Computed values

MACE-MPA-0 (machine-learned potential) run on CrPd4 (space group I4/m) (remark: not the ground state) finished: elastic constant C44 = 83.83 GPa, Poisson's ratio (Hill average) = 0.334, longitudinal speed of sound in a polycrystal = 4.645 km/s, transverse speed of sound in a polycrystal = 2.317 km/s, elastic Debye temperature = 312.4 K
rVV10+SOC run on PoAl2S4 (space group I4/m, No. 87) finished: elastic constant C44 = 16.89 GPa, Poisson's ratio (Hill average) = 0.184, longitudinal speed of sound in a polycrystal = 3.632 km/s, transverse speed of sound in a polycrystal = 2.261 km/s, elastic Debye temperature = 254.3 K